| formula | symmetry | system | theory | remark | result |
|---|---|---|---|---|---|
| zinc blende indium(III) phosphide | F-43m | Sn replacing In next to O replacing P, in its lowest form at each charge | hybrid DFT (HSE06) | the pair may not be bound | (+2/0) charge transition level above the VBM at -1.5% hydrostatic volume change 0.453 eV; (+2/0) charge transition level above the VBM at +1.5% hydrostatic volume change 0.511 eV; thermodynamic transition level +2/0 above the valence band edge for -2% biaxial strain on (001), in the most stable defect orientation 0.370 eV; thermodynamic transition level +2/0 above the valence band edge for +2% biaxial strain on (001), in the most stable defect orientation 0.403 eV; ε(+2/0) − E_VBM for the lowest-energy orientation under [110] uniaxial stress at -1% strain 0.414 eV; ε(+2/0) − E_VBM for the lowest-energy orientation under [110] uniaxial stress at +1% strain 0.454 eV |
| sinoite (disilicon dinitride oxide) | - | O vacancy defect next to B replacing Si, in its lowest form at each charge | hybrid DFT (HSE06) | the supercell may bias an open shell's anisotropy; not checked against measurements | (0/-1) charge transition level above the VBM at -1.5% hydrostatic volume change 3.891 eV; (0/-1) charge transition level above the VBM at +1.5% hydrostatic volume change 3.875 eV; defect level E(0/-1) − Ev, (001) biaxial strain of +2% 3.877 eV; Fermi level above EV at which the stable charge state changes between 0 and -1, at -1% strain under uniaxial stress along [100] 3.900 eV; Fermi level above EV at which the stable charge state changes between 0 and -1, at +1% strain under uniaxial stress along [100] 3.854 eV |
| rutile stannic oxide | - | Re replacing Sn, in its lowest form at each charge | hybrid DFT (HSE06) | the supercell may bias an open shell's anisotropy; not checked against measurements | (+1/0) charge transition level above the VBM at -1.5% hydrostatic volume change 2.547 eV; (+1/0) charge transition level above the VBM at +1.5% hydrostatic volume change 2.464 eV; defect level E(+1/0) − Ev, (001) biaxial strain of -2% 2.596 eV; defect level E(+1/0) − Ev, (001) biaxial strain of +2% 2.448 eV; Fermi level above EV at which the stable charge state changes between +1 and 0, at -1% strain under uniaxial stress along [100] 2.513 eV; Fermi level above EV at which the stable charge state changes between +1 and 0, at +1% strain under uniaxial stress along [100] 2.497 eV |
| β-gallia | - | Li replacing Ga next to Ca replacing Ga, in its lowest form at each charge | hybrid DFT (HSE06) | the supercell may bias an open shell's anisotropy; not checked against measurements | (-1/-2) charge transition level above the VBM at -1.5% hydrostatic volume change 2.216 eV; (-1/-2) charge transition level above the VBM at +1.5% hydrostatic volume change 2.170 eV; defect level E(-1/-2) − Ev, (001) biaxial strain of -2% 2.168 eV; defect level E(-1/-2) − Ev, (001) biaxial strain of +2% 2.139 eV; Fermi level above EV at which the stable charge state changes between -1 and -2, at -1% strain under uniaxial stress along [100] 2.167 eV; Fermi level above EV at which the stable charge state changes between -1 and -2, at +1% strain under uniaxial stress along [100] 2.215 eV |